Simulation summary

We ran r2SCAN on a neutral vacant Si site (next to 2 Si, 4 Ta and 2 Ti) in TiTa2VSi8 (C2) (36-atom supercell, referenced to the pure elements) and found that its formation energy is -0.48 eV. We ran PBEsol on a neutral vacant Cd site (site 1 of 6) in ordered CdS0.875Se0.125 (Pmm2) (32-atom supercell, referenced to the pure elements) and found that its formation energy is 3.82 eV. When a neutral vacant Zn site (4-fold site) in SrZn3Ga (I4mm) (25-atom supercell, referenced to the pure elements) is calculated with PBEsol, the formation energy is 0.94 eV. When a neutral vacant Zn site (site 4 of 4) in Zn7SSe6 (Imm2) (28-atom supercell, referenced to the pure elements) is calculated with rev-vdW-DF2 (remark: doubtful: it includes the strain energy of another functional's geometry), the formation energy is 3.03 eV. We ran r2SCAN on a neutral vacant Cu site (next to 8 Cu and 4 Pt) in FePtCu2 (P4mm) (32-atom supercell, referenced to the pure elements) and found that its formation energy is 1.18 eV. We ran r2SCAN+SOC on a neutral Cu vacancy (site 3 of 10) in AgCu19 (P-1) (40-atom cell, Ag-rich) (remark: doubtful: it includes the strain energy of another functional's geometry) and found that its formation energy is 1.20 eV. When a neutral K interstitial in Cs2KInBr4 (P2/m) (32-atom cell, from the pure elements) is calculated with MS-PBEl (remark: doubtful: it includes the strain energy of another functional's geometry), the formation energy is 1.18 eV. We ran vdW-DF-cx on a neutral Mg vacancy (next to 1 S and 3 Te) in Mg2STe (R3m) (64-atom cell, from the pure elements) (remark: doubtful: it includes the strain energy of another functional's geometry) and found that its formation energy is 3.43 eV. We ran PBEsol on a neutral vacant vanadium site in VPd2Zn (P4/mmm) (32-atom supercell, referenced to the pure elements) and found that its formation energy is 2.25 eV. We ran SevenNet-0 (machine-learned potential) on a neutral vacant Fe site (site 1 of 4) in MnFe9Co2 (P4/mmm) (24-atom supercell, referenced to the pure elements) and found that its formation energy is 1.45 eV. When a neutral Al-on-Y antisite defect in Y2Cu3Zn4Al (P-4m2) (40-atom supercell, referenced to the pure elements) is calculated with HSE06 (remark: doubtful: it includes the strain energy of another functional's geometry), the formation energy is 2.21 eV. We ran r2SCAN+D3(BJ) on neutral interstitial Ga in InGa3Al2P6 (C222) (24-atom supercell, referenced to the pure elements) and found that its formation energy is 4.10 eV.